Computed values

According to PBE+U, Sr3Ni2O5 (Immm, No. 71) (+2.4% biaxial strain parallel to (100), zero out-of-plane strain) has a net spin moment of 0.14 μB/atom.